Computed values

Q: What does Boltzmann equation in PBEsol give for sodium hexathiohypodiphosphate (Na₄P₂S₆) (C2/m) (temperature: 300)?
A: The orientation-averaged κ_lat at T = 300 K from PBEsol is 1.07 W/m-K.

Q: What does Boltzmann equation in PBEsol give for ThRaN₂ (P6₃/mmc) (temperature: 300)?
A: The orientation-averaged κ_lat at T = 300 K from PBEsol is 3.25 W/m-K.

Q: What does Boltzmann equation in PBEsol give for CdUO4 (Cmmm)?
A: The orientation-averaged κ_lat at T = 300 K from PBEsol is 8.80 W/m-K.

Task: estimate the Boltzmann equation in PBEsol result for CsLuO2 (P63/mmc) (temperature: 300).
Answer: orientation-averaged κ_lat at T = 300 K from PBEsol 7.17 W/m-K

In experiments on CuAlO2 (R-3m), the thermal conductivity is 3.5 W/(m K) (delafossite, 298 K).
Q: What does Boltzmann equation in PBEsol give for 3R-copper aluminum oxide (temperature: 300)?
A: The orientation-averaged κ_lat at T = 300 K from PBEsol is 58.4 W/m-K.

Q: What does Boltzmann equation in PBEsol give for delafossite RhAgO₂?
A: The orientation-averaged κ_lat at T = 300 K from PBEsol is 55.68 W/m-K.